DFT results

Formula & Method & Remark & Thermal conductivity (Allen-Feldman, 600 K) [W/(m K)] \\
\hline
amorphous 75.8SiO$_2$-18.6K$_2$O-5.6Na$_2$O (mol%) & r2SCAN+rVV10 & a learned potential made the glass; this method failed its lab check; its conductivities tend to be low & 0.691 \\
amorphous La52Al48 oxynitride with 29% N & r2SCAN+rVV10 & a learned potential made the glass; this method failed its lab check; its conductivities tend to be low & 0.873 \\